Crystal & Space group & Case & Functional & Remark & Work function φ [eV] \\
\hline
SrMgHfPt$_{2}$ & I$\bar{4}$m2, no. 119 & (100) surface plane, 6.5 Å film & r²SCAN+SOC & - & 3.5 \\
CaMn4Ge6 & I-42m & (001) surface, 13.1 Å film & DFT-HSE06 & doubtful & 5.1 \\
Pd2PtSn2 & Cmc21 & (100) surface, 4.3 Å film & DFT-PBEsol & - & 4.6 \\
Cs$_{2}$AgBiCl$_{6}$ & I4/m, no. 87 & (100) surface plane, 3.8 Å film & DFT-PBEsol & - & 5.2 \\